Calculated properties

| Crystal | Symmetry | System | Theory | Remark | Result |
|---|---|---|---|---|---|
| L21 Ni2ScAl | - | r2SCAN-relaxed structure | HSE06 + Boltzmann transport with a constant mean free path | the same calculation in r2SCAN missed its lab check | apparent Hall density at T = 295 K based on the magnitude of the average RH 4.38 ×10²² cm⁻³; Hall mobility μH at 295 K per nanometer of mean free path 1.62 cm2/V·s |
| CH4 on CHC/Rh(111) at a precoverage of 4.0 CHC/nm² | - | in-plane cell area 1.01 nm² | rev-vdW-DF2 | the surface itself rearranges | C–H bond length in the adsorbate 1.10 Å |
| interstitial H in amorphous In2O3 | - | mean over samples, Fermi level at the conduction band minimum, against ½H2 | HSE06 (relaxed in HSE06) | a learned potential made the glass; not checked against measurements | formation energy at the most stable site in charge state +1 -1.64 eV; ΔEf(q = -1) at the lowest-energy site, with q = -1 limited to the hydride 1.06 eV |
| gas-phase dissociative electron attachment e⁻ + Cu(dmap)2 → Cu(dmap) + dmap⁻ | - | dmap: 1-dimethylamino-2-propoxo | r2SCAN-D4//ωB97X-D3(BJ) | not checked against measurements | thermodynamic energy threshold E_thr at 0 K 2.24 eV |
| hydrogen interstitial in low-density a-InGaZnO4 with a density of 4.75 g cm⁻³ | - | mean over 4 sites with 2 In around the hydroxyl's O, Fermi level at the conduction band minimum, against ½H2 | HSE06 | a learned potential made the glass; not checked against measurements | formation energy in charge state +1 -0.50 eV |
| vapor-phase oxidative addition (OA) step IrH(CO)3 + SiH4 → IrH2(SiH3)(CO)3 | - | - | collision theory for hard spheres 5 Å across | not checked against measurements; no saddle was found, and the real rate may be far lower; may be far slower at low pressure | log10 of the upper-bound bimolecular rate constant in cm³/(molecule·s) at 100 °C (high-pressure limit) -9.4; log10 of the upper-bound bimolecular rate constant in cm³/(molecule·s) at 200 °C (high-pressure limit) -9.3; log10 of the upper-bound bimolecular rate constant in cm³/(molecule·s) at 300 °C (high-pressure limit) -9.3; log10 of the upper-bound bimolecular rate constant in cm³/(molecule·s) at 400 °C (high-pressure limit) -9.3 |
| stack of α-In2Se3-type Ga2Se3 (fourfold side down), α-In2Se3-type Ga2Se3 (fourfold side down) and α-In2Se3-type Ga2Se3 (fourfold side up) (bottom to top) in AbBcA BcCaB CbAaC stacking | - | sites labeled bottom to top, uppercase for anions and lowercase for cations | optB86b-vdW | not checked against measurements; rough, as the gap is nearly or fully closed | valence band maximum with respect to the top-surface vacuum level -4.949 eV; conduction band edge with respect to the vacuum level above the slab -4.890 eV |
| 4H-silicon carbide | P6_3mc, #186 | vacancy–B complex (Va_C–B_Si), 4H polytype, charge 0, spin 1/2, on the hexagonal site of C and the quasi-cubic site of Si, about Cs symmetry, nucleus: B with 3 C at 1.63 to 1.64 Å, part of the defect, 3.54 Å from the atom with the most spin | HSE06 | in a test radical the isotropic part was over 25% off the all-electron value | smallest-magnitude principal value of the ¹¹B hyperfine tensor 0.17 MHz; intermediate-magnitude principal value of the ¹¹B hyperfine tensor -1.14 MHz; principal ¹¹B hyperfine coupling constant with the largest absolute value -1.39 MHz; core contribution to A_iso(¹¹B) -0.04 MHz |
| gas-phase dissociative ionization e⁻ + GeMeCl3 → GeMeCl2 + Cl⁺ + 2 e⁻ | - | - | r2SCAN-D4//ωB97X-D3(BJ) | not checked against measurements | thermodynamic energy threshold E_thr at 0 K 16.97 eV |
| α-cristobalite SiO2(101) with 4.9 single silanols per nm² | - | reaction O-HfCl3* + glycol → O-HfCl2(OCH2CH2OH)* + HCl (co-reactant's ligand exchange; following O-H* + HfCl4 → O-HfCl3* + HCl; the grafted Hf is bonded to one O and one OH of the surface), 1.63 nm² cell | RPBE//r2SCAN+rVV10 | not checked against measurements | ΔE_ads before reaction (negative if bound) -0.54 eV; E_rxn (separated products vs. separated reactants) 0.04 eV; reaction energy ΔE, separated reactants → separated products, at the most favorable site found -0.19 eV; energy of reaction from isolated reactants to adsorbed products, before any product desorbs -0.07 eV; energy cost of desorbing the gaseous product from the surface 0.12 eV |
| hydrogenated amorphous SiCN with 39 atomic percent hydrogen (simulated as Si36N22C28H54) | - | reaction Si-H + HCl → Si-Cl + H2 of one molecule with one Si-H bond, at one 1.49 Å Si–H bond selected for a low transition-state energy, attacked Si coordinated by 1 H, 1 N and 2 C, leaving H by 1 Si | r2SCAN on r2SCAN+rVV10 geometries | not checked against measurements; the glass is a bond-switching model | pre-reactive complex energy relative to the separated reactants (free molecule and empty glass) -0.18 eV |
| atomic Cl coadsorbed with 9.7 preadsorbed O atoms per nm² on Ir(111) | - | in-plane cell area 1.03 nm² | optB88-vdW//rev-vdW-DF2 | the same calculation in rev-vdW-DF2 missed its lab check on clean surfaces; the layer rearranges into a higher form than its reference, and a lower one may exist; the search may have missed a lower arrangement of the layer | chemisorption or physisorption energy (negative if bound) -2.38 eV; adsorption energy relative to that on the clean surface (positive = destabilized) 0.74 eV |
| pristine Co(0001) | - | C atom (bonded to 3 H and N; one of 4 alike) of intact adsorbed SiMe2(NMe2)2, coverage 1.19 × 10¹⁴ cm⁻² | r2SCAN ΔSCF on r2SCAN+rVV10 geometries | not checked against measurements; the hole is probably overscreened in this small cell | C 1s core-level shift (CLS) referenced to C with 3 H and one N as neighbors in the free SiMe2(NMe2)2 molecule, with the adsorbate-free substrate's work function added -0.23 eV; final-state (screening) part of the C 1s shift (relative to C bonded to 3 H and N in gaseous SiMe2(NMe2)2, after adding the adsorbate-free surface's work function) -2.31 eV |
| TeH + I channel of gas-phase TeHI dissociation | - | - | B2GP-PLYP-D3(BJ)//ωB97X-D3(BJ) | not checked against measurements | bond dissociation energy (BDE) at 0 K 1.56 eV |
| Si0.5Ge0.5(100)-(2×1) with one Cl per dimer atom | - | etch step (*Si)2GeCl2 + HCl(g) → (*Si)GeCl3 + *SiH (HCl breaking the Ge-Si back bond; once the site has reacted with 1 Cl2), reactant-state bonds at one Ge centre: r(Ge–Cl) = 2.14/2.24 Å, r(Ge–Si) = 2.37/2.46 Å, cell area = 1.22 nm² | transition-state theory on RPBE//r2SCAN+rVV10 | r2SCAN+rVV10 missed its lab check on barriers; includes the strain of a crowded layer; one random arrangement of the alloy | log10 of the rate of passing over the activation barrier in s⁻¹ per available site, gas reactant at 1 Torr, 25 °C -23.7; log10 of the rate of passing over the activation barrier in s⁻¹ per available site, gas reactant at 1 Torr, 250 °C -12.1; log10 of the rate of passing over the activation barrier in s⁻¹ per available site, gas reactant at 1 Torr, 600 °C -5.7 |
| ligand dissociation step Al(L)I* → AlI* + L* (L = N,N'-dimethylacetamidinate) on the Al/Ir-terminated IrAl(110) slab | - | Me-amd: N,N'-dimethylacetamidinate | rev-vdW-DF2 | DFT didn't follow the whole path | aluminum-nitrogen distance in the activated complex (bond being broken) 1.91 Å; imaginary frequency of the transition state (magnitude, rigid slab) 108 cm⁻¹; total net Bader charge of the adsorbed species in the TS geometry 0.44 e; ΔZPE‡ (forward) 0.01 eV |